Computed values

La2 Ni1 S6 Zn1 [R-3] (+2% biaxial strain in the (0001) plane) was studied in PBE, where its density of states at the Fermi energy equals 0.489 states/eV per atom, its strain energy per atom equals 5.842 meV per atom and its average in-plane normal stress (+ tensile, − compressive) equals 2.361 GPa. Within MS2, Al1 Cu1 Ni1 [P3m1] is found to have a density of states at the Fermi energy of 0.481 states/eV per atom and an average Fermi velocity of 5.381 10⁵ m/s. Ga2 P1 Sb1 [P3m1] (on the lattice of Ga2AsSb) was studied in LDA (VWN), where its density of states at the Fermi energy equals 0.081 states/eV per atom. Mn1 Ni1 Pd1 Pt1 [Pmmm] was studied in PBE, where its density of states at the Fermi energy equals 0.809 states/eV per atom, its average Fermi velocity equals 3.490 10⁵ m/s, its spin polarisation near the Fermi level equals -12.52 % and its maximum atom-resolved spin moment equals 3.651 μ_B.